Q: What does SevenNet-l3i5 (machine-learned potential) give for Sr3Ca3Nb2O8 (Fmmm)?
A: The formation enthalpy is -2.19 eV/atom.

Task: estimate the PBE+D3(BJ) result for a neutral Mo-on-Ta antisite in TaMoS3Se (P3m1) (24-atom cell, from the pure elements).
Answer: energy of formation 0.50 eV